| crystal | system | theory | remark | result |
|---|---|---|---|---|
| indium gallium oxide (amorphous, 2 In per 1 Ga) | In atom (bonded to 6 O; 3.56 Å from the defect) at an O vacancy (charge 0; the missing O was bonded to 2 In and 1 Ga; nearest metals In at 1.6 Å, Ga at 1.7 Å, In at 2.6 Å, In at 3.3 Å and In at 3.6 Å) | HSE06 on r2SCAN geometries | such values missed their lab check, which had only other elements; a learned potential made the glass | quadrupole coupling constant C_Q of ¹¹⁵In 58 MHz |
| amorphous In-Zn oxide (In:Zn = 1:2) | In atom (bonded to 6 O; 3.78 Å from the defect) at interstitial H (charge -1; as a hydroxyl; nearest metals In at 2.4 Å, Zn at 2.5 Å, Zn at 2.5 Å, In at 2.6 Å and Zn at 3.4 Å) | LAK on r2SCAN geometries | such values missed their lab check, which had only other elements; a learned potential made the glass; it may ionize in a larger cell; metals trap two of the electrons, and in HSE06 such forms are almost never as stable as charge +1 | quadrupole coupling constant C_Q of ¹¹⁵In 165 MHz |
| amorphous In-Ga-Zn oxide (In:Ga:Zn = 10:1:1) | In atom (bonded to 5 O at 2.05 to 2.26 Å), defect-free, quenched sample 7 | LAK on r2SCAN geometries | such values missed their lab check, which had only other elements; a learned potential made the glass | quadrupole coupling constant C_Q of ¹¹⁵In 280 MHz |
| amorphous In-Ga oxide (In:Ga = 1:2) | In atom (bonded to 5 O; 3.29 Å from the defect) at an O vacancy holding one H (charge +1; as H on metal; the missing O was bonded to 2 Ga; nearest metals Ga at 1.8 Å, Ga at 2.0 Å, Ga at 2.7 Å, In at 3.3 Å and In at 3.6 Å) | LAK on r2SCAN geometries | such values missed their lab check, which had only other elements; a learned potential made the glass | quadrupole coupling constant C_Q of ¹¹⁵In 251 MHz |
| amorphous In-Ga-Zn oxide (In:Ga:Zn = 5:1:6) | In atom (bonded to 4 O and 1 H; to 6 O without the defect; 2.05 Å from the defect) at an O vacancy holding one H (charge -1; as H on metal; the missing O was bonded to 4 In; nearest metals In at 1.5 Å, In at 2.1 Å, In at 2.2 Å, In at 2.5 Å and Zn at 3.7 Å) | LAK on r2SCAN geometries | such values missed their lab check, which had only other elements; a learned potential made the glass; it may ionize in a larger cell; metals trap two of the electrons, and in HSE06 such forms are almost never as stable as charge +1 | quadrupole coupling constant C_Q of ¹¹⁵In 293 MHz |
| amorphous In-Ga-Zn oxide (In:Ga:Zn = 3:2:1) | In atom (bonded to 5 O at 2.06 to 2.22 Å), defect-free, quenched sample 8 | LAK on r2SCAN geometries | such values missed their lab check, which had only other elements; a learned potential made the glass | quadrupole coupling constant C_Q of ¹¹⁵In -163 MHz |
| amorphous In-Zn oxide (In:Zn = 2:1) | In atom (bonded to 5 O; 3.60 Å from the defect) at an O vacancy (charge +2; the missing O was bonded to 3 In; nearest metals In at 2.3 Å, In at 2.3 Å, In at 2.4 Å, Zn at 3.1 Å and In at 3.6 Å) | LAK on r2SCAN geometries | such values missed their lab check, which had only other elements; a learned potential made the glass | quadrupole coupling constant C_Q of ¹¹⁵In 230 MHz |
| indium zinc oxide (amorphous, 1 In per 1 Zn) | In atom (bonded to 5 O; 3.36 Å from the defect) at an O vacancy holding one H (charge -1; as H on metal; the missing O was bonded to 1 In and 2 Zn; nearest metals Zn at 1.8 Å, In at 2.4 Å, Zn at 2.4 Å, In at 3.4 Å and Zn at 3.7 Å) | LAK on r2SCAN geometries | such values missed their lab check, which had only other elements; a learned potential made the glass; it may ionize in a larger cell; metals trap two of the electrons, and in HSE06 such forms are almost never as stable as charge +1 | quadrupole coupling constant C_Q of ¹¹⁵In 114 MHz |
| indium zinc oxide (amorphous, 5 In per 1 Zn) | In atom (with a share of the trapped electrons; neighbours O at 2.11, 2.18 and 2.20 Å; nearest metal Zn at 2.90 Å; 1.57 Å from the defect) at an O vacancy (charge 0; the missing O was bonded to 2 In and 2 Zn; nearest metals In at 1.6 Å, Zn at 1.9 Å, In at 2.2 Å, Zn at 2.7 Å and In at 3.8 Å) | HSE06 on r2SCAN geometries | such values missed their lab check, which had only other elements; a learned potential made the glass; it may ionize in a larger cell | quadrupole coupling constant C_Q of ¹¹⁵In -140 MHz; EFG asymmetry parameter η 0.73 |
| amorphous In-Ga oxide (In:Ga = 3:1) | In atom (bonded to 5 O at 2.11 to 2.22 Å), defect-free, quenched sample 6 | LAK on r2SCAN geometries | such values missed their lab check, which had only other elements; a learned potential made the glass | quadrupole coupling constant C_Q of ¹¹⁵In 200 MHz |
| InGaZnO$_4$ quenched into the amorphous state at 3 K ps⁻¹ | In atom (bonded to 6 O; 3.75 Å from the defect) at an O vacancy with one H 2.2 Å away (charge -1; as H on metal; the missing O was bonded to 2 Ga and 1 Zn; the metals nearest to the vacant site are Ga at 1.6 Å, Ga at 1.6 Å, Zn at 2.1 Å, Ga at 3.2 Å and Zn at 3.4 Å) | LAK on r2SCAN geometries | such values missed their lab check, which had only other elements; a learned potential made the glass; metals trap two of the electrons, and in HSE06 such forms are almost never as stable as charge +1 | quadrupole coupling constant C_Q of ¹¹⁵In 223 MHz |
| amorphous In-Ga-Zn-O (In:Ga:Zn = 3:1:1) | In atom (neighbours O at 2.11, 2.15, 2.18, 2.21 and 2.36 Å; H at 1.84 Å; nearest metal Ga at 3.14 Å; 1.84 Å from the defect) at an O vacancy with one H 3.6 Å away (charge -1; as H on metal; the missing O was bonded to 3 In; the metals nearest to the vacant site are Ga at 1.7 Å, In at 1.7 Å, In at 2.3 Å, In at 3.1 Å and In at 3.1 Å) | r²SCAN | such values missed their lab check, which had only other elements; a learned potential made the glass; it may ionize in a larger cell; metals trap two of the electrons, and in HSE06 such forms are almost never as stable as charge +1 | quadrupole coupling constant C_Q of ¹¹⁵In 263 MHz; EFG asymmetry parameter η 0.82 |